First-principles data

HSE06 on r2SCAN geometries gives a Zn atom (bonded to 3 O; to 4 O without the defect; 2.38 Å from the defect) at an O vacancy holding two H (charge +2; as one H on metal and a hydroxyl; the missing O was bonded to 1 In, 1 Ga and 2 Zn; nearest metals Ga at 1.8 Å, In at 2.1 Å, Zn at 2.4 Å, Zn at 2.5 Å and In at 3.5 Å) in amorphous InGaZnO4 (cooled at 270 K/ps) (remark: such values missed their lab check; a learned potential made the glass) a C_Q (e²qQ/h) of ⁶⁷Zn of 45.3 MHz.